Q: What does scalar-relativistic Hartree-Fock give for an isolated pair of neutral K and Xe atoms (lowest electronic state found, relative to the separate atoms) (remark: not checked against measurements)?
A: The interaction energy at a separation of 1.2 Å is 102.8 eV, the interaction energy at a separation of 1.3 Å is 74.82 eV, the interaction energy at a separation of 1.4 Å is 55.68 eV, the interaction energy at a separation of 1.5 Å is 41.74 eV, the interaction energy at a separation of 1.6 Å is 31.53 eV and the interaction energy at a separation of 1.8 Å is 17.97 eV.

Q: What does scalar-relativistic LDA give for a two-atom system of uncharged Ne and Tl in free space (zero of energy at infinitely separated atoms, lowest electronic state obtained) (remark: not checked against measurements; lacks spin-orbit coupling, which matters here)?
A: The interaction energy at a separation of 2.6 Å is 0.012 eV, the interaction energy at a separation of 2.8 Å is -0.039 eV and the interaction energy at a separation of 3 Å is -0.050 eV.

Q: What does scalar-relativistic MP2 give for an isolated pair of neutral Zn and La atoms (lowest electronic state found, relative to the separate atoms) (remark: not checked against measurements)?
A: The interaction energy at a separation of 1.5 Å is 22.79 eV, the interaction energy at a separation of 1.6 Å is 15.69 eV, the interaction energy at a separation of 1.8 Å is 7.689 eV, the interaction energy at a separation of 2.4 Å is 0.537 eV and the interaction energy at a separation of 2.6 Å is 0.058 eV.

Q: What does scalar-relativistic LDA give for a two-atom system of uncharged Tc and Sb in free space (zero of energy at infinitely separated atoms, lowest electronic state obtained) (remark: not checked against measurements)?
A: The interaction energy at a separation of 0.8 Å is 606.1 eV, the interaction energy at a separation of 0.9 Å is 378.4 eV, the interaction energy at a separation of 1 Å is 244.9 eV, the interaction energy at a separation of 1.1 Å is 160.2 eV, the interaction energy at a separation of 1.2 Å is 104.6 eV and the interaction energy at a separation of 1.3 Å is 67.87 eV.

Task: estimate the scalar-relativistic Hartree-Fock result for an isolated pair of neutral H and Ar atoms (lowest electronic state found, relative to the separate atoms) (remark: not checked against measurements).
Answer: interaction energy at a separation of 0.05 Å 3727.6 eV, interaction energy at a separation of 0.07 Å 2391.5 eV, interaction energy at a separation of 0.1 Å 1433.9 eV, interaction energy at a separation of 0.125 Å 1014.5 eV, interaction energy at a separation of 0.15 Å 754.1 eV and interaction energy at a separation of 0.2 Å 463.7 eV

Task: estimate the scalar-relativistic CCSD(T) result for a two-atom system of uncharged Sn and La in free space (zero of energy at infinitely separated atoms, lowest electronic state obtained) (remark: not checked against measurements).
Answer: interaction energy at a separation of 0.45 Å 5046.7 eV, interaction energy at a separation of 0.5 Å 3706.7 eV, interaction energy at a separation of 0.6 Å 2043.6 eV, interaction energy at a separation of 0.7 Å 1217.3 eV, interaction energy at a separation of 0.8 Å 768.3 eV and interaction energy at a separation of 0.9 Å 487.6 eV

Q: What does scalar-relativistic ωB97M-V give for an isolated pair of neutral Li and Te atoms (lowest electronic state found, relative to the separate atoms) (remark: not checked against measurements)?
A: The interaction energy at a separation of 0.1 Å is 10379.4 eV, the interaction energy at a separation of 0.125 Å is 7170.9 eV, the interaction energy at a separation of 0.15 Å is 5240.9 eV, the interaction energy at a separation of 0.2 Å is 3121.0 eV, the interaction energy at a separation of 0.25 Å is 1991.6 eV and the interaction energy at a separation of 0.3 Å is 1321.2 eV.

Task: estimate the scalar-relativistic r²SCAN result for a two-atom system of uncharged O and Ru in free space (zero of energy at infinitely separated atoms, lowest electronic state obtained) (remark: not checked against measurements).
Answer: interaction energy at a separation of 0.15 Å 11501.8 eV, interaction energy at a separation of 0.2 Å 6731.4 eV, interaction energy at a separation of 0.25 Å 4205.0 eV, interaction energy at a separation of 0.3 Å 2739.2 eV, interaction energy at a separation of 0.35 Å 1859.9 eV and interaction energy at a separation of 0.4 Å 1312.9 eV